Computed values

Formula; Symmetry; Case; Functional; Result
Zn3CuPd2; P4/mmm, #123; no spin; DFT-r2SCAN; "theoretical density 9.73 g/cm^3; energy of cohesion 3.17 eV per atom; N(E_F) 0.255 per eV per atom"
WRuO4; P21212, #18; -; r2SCAN+U; "theoretical density 9.20 g/cm^3; formation energy ΔE_cp relative to the most competing phases 36 meV per atom"
Y3SbO7; P21/c, #14; -; r2SCAN+rVV10; "theoretical density 5.71 g/cm^3; energy of cohesion 6.47 eV per atom"
BiAlMnSc2; P63/mmc, #194; -; r2SCAN+rVV10; "theoretical density 5.81 g/cm^3; formation energy ΔE_cp relative to the most competing phases 130 meV per atom; energy of cohesion 4.10 eV per atom; N(E_F) 0.48 per eV per atom"